DFT results

We ran r2SCAN meta-GGA on the N-terminated rock-salt TiN(111) / fcc Cu(111) junction (listed from the bottom up, matched at 9:13 surface cells, strained by up to 0.8%, each crystal's close-packed rows turned from the last one's by 14°) (remark: an idealized interface) and found that its net Bader charge per unit area on the bottom TiN layer is -4.5 e/nm² and its Q$_{Bader}$/A of the upper Cu is 4.5 e/nm².